Computed values

Formula  System  Method  Remark  Quadrupole coupling C_Q of ¹⁷O [MHz]  Field-gradient asymmetry η
a-InGaZnO₄ model prepared by cooling at 3 K/ps  O atom (bonded to 1 In, 1 Ga and 1 Zn; 2.79 Å from the defect) at an O vacancy holding one H (charge +1; as H on metal; the missing O was bonded to 1 In, 1 Ga and 2 Zn; nearest metals Ga at 1.9 Å, Zn at 2.1 Å, Zn at 2.5 Å, In at 2.6 Å and Ga at 3.5 Å)  r2SCAN meta-GGA  such values missed their lab check; a learned potential made the glass  5.28  0.86